- monoclinic ZrO2 in P21/c, F on O's site next to Y on Zr's site, charge -1, spin 1/2, on the O site with 3 Zr at a mean 2.09 Å, about C1 symmetry, nucleus: Zr with 7 O at 2.06 to 2.25 Å, 3.4 Å from the atom with the most spin: DD-PBE0 on HSE06 geometries (remark: not checked against measurements) e²qQ/h (⁹¹Zr) -26.4 MHz